DFT results

Pt adatom on free-standing penta-PdSe2 monolayer; HSE06 hybrid DFT (remark: the same atoms are lower as another defect; depends on the cell's size; not checked against measurements); binding energy of the free neutral atom to the sheet (positive if bound) 3.01 eV
Zr adatom on free-standing monolayer 2H-MoTe2; r²SCAN+rVV10 (remark: the same atoms are lower as another defect; not checked against measurements); binding energy of the free neutral atom to the sheet (positive if bound) 2.16 eV
isolated Au adatom on a freestanding 2H-phase WSe2 monolayer biaxially stretched by 2%; r²SCAN+rVV10 (remark: not checked against measurements); binding energy of the free neutral atom to the sheet (positive if bound) 0.96 eV
an adatom of Mn on free-standing monolayer 2H-MoS2; rev-vdW-DF2 (remark: its spin or shape changed in this method; not checked against measurements); binding energy of the free neutral atom to the sheet (positive if bound) 0.99 eV